First-principles data

1. CrO9W2 [P-1]: r2SCAN+rVV10 E_form -2.09 eV/atom
2. Ce6O12Si [R-3]: DFT (PBEsol) E_form -3.28 eV/atom
3. WMoC [P31m]: DFT (r2SCAN) E_form -0.06 eV/atom
4. As2CdGeN4 [P2_1]: r2SCAN+rVV10 E_form 0.11 eV/atom
5. CoMn [P4/nmm]: DFT (r2SCAN) E_form -0.13 eV/atom
6. DyInS2 [R-3m]: r2SCAN+rVV10 E_form -1.63 eV/atom
7. GaKPd2Se4 [P4/nmm]: hybrid DFT (HSE06) E_form -0.70 eV/atom
8. BiCuK2 [Cmcm]: DFT (r2SCAN) E_form -0.31 eV/atom
9. N8Ti7W [P-43m]: DFT (r2SCAN) E_form -1.71 eV/atom
10. Li4Mn9O20 [P-1]: r2SCAN+U E_form -1.96 eV/atom
11. AuBr32Cl16Sr16Tl15 [P2]: r2SCAN+rVV10 E_form -1.92 eV/atom
12. Mo2NaO5 [P-1]: DFT (r2SCAN) E_form -2.03 eV/atom
13. Gd16Si8O37 [P1]: DFT (r2SCAN) E_form -3.47 eV/atom
14. Ga3Ge2O14SbSr3 [P321]: DFT (r2SCAN) E_form -2.37 eV/atom
15. Ba2Bi2O5 [P2_1/c]: DFT (r2SCAN) E_form -2.09 eV/atom
16. BiSbSe2S2 [Cmc21]: vdW-DF-cx E_form -0.28 eV/atom
17. BiKO2 [C2/c]: BEEF-vdW E_form -1.42 eV/atom
18. Cu3Ge [P6_3/mmc]: DFT (r2SCAN) E_form 0.02 eV/atom
19. CoSc2Zr [Pnma]: DFT (r2SCAN) E_form -0.13 eV/atom
20. AcC2Ni [Amm2]: DFT (PBEsol) E_form -0.19 eV/atom
21. LaTiSbO6 [P-1]: HSEsol E_form -2.78 eV/atom
22. Zn2ReAs3O13 [P-3]: r2SCAN+rVV10 E_form -1.54 eV/atom
23. Ga3KLiPt3Zn2 [P4/nmm]: r2SCAN+rVV10 E_form -0.50 eV/atom
24. LaSScSi [Cmcm]: DFT (r2SCAN) E_form -1.58 eV/atom
25. Cu2MgSiTe4 [I-42m]: DFT (r2SCAN) E_form -0.34 eV/atom
26. N16Nb3Ti13 [Pm-3m]: DFT (r2SCAN) E_form -1.78 eV/atom
27. C12Nb16Sn5 [P6_3/mmc]: r2SCAN+rVV10 E_form -0.58 eV/atom
28. Cd4Li8PbSn3Te16 [Pm]: r2SCAN+rVV10 E_form -0.62 eV/atom
29. FeLi3O4 [P2/c]: r2SCAN+U E_form -1.81 eV/atom
30. Sc2Ge3Br12 [P-3]: r2SCAN+rVV10 E_form -1.18 eV/atom
31. La2O6TiV [P2_1/c]: r2SCAN+U E_form -3.46 eV/atom
32. AgAs3Sr5 [P6_3/mcm]: hybrid DFT (HSE06) E_form -1.00 eV/atom